Compound	Space group	Case	Theory	Remark	Overall reaction energy per atom removed [eV]
bulk ZnCl2	Pna21	etch reaction ZnCl2(s) + SMe2(g) → ZnCl2(SMe2)(g)	RPBE//r2SCAN+rVV10	only r2SCAN+rVV10 has a lab check's verdict	-0.01
LiF (bulk)	Fm-3m	etch reaction LiF(s) + 2 CH3CN(g) → LiF(CH3CN)2(g)	RPBE//r2SCAN+rVV10	only r2SCAN+rVV10 has a lab check's verdict	1.10
bulk MgCl2	R-3m	etch reaction MgCl2(s) + CH3SH(g) → MgCl(SCH3)(g) + HCl(g)	r2SCAN+rVV10	-	3.62
fluorinated (-111) facet of m-HfO2 carrying 18.3 F per square nanometre	-	reaction Hf* + 4 F* + 4 HCOOH(g) → Hf vacancy + Hf(HCOO)4(g) + 4 HF(g) at a top Hf atom (originally bonded to 6 F; already out on the surface, 6.3 Å from its lattice site), after surface restructuring, in a cell of 1.31 nm²	rev-vdW-DF2//r2SCAN+rVV10	r2SCAN+rVV10 missed its lab check on which materials etch; the last uptake includes an O atom's return to its site; the surface has many rebuilt forms, and lower ones may exist; the surface is metastable, as it has a lower form	2.93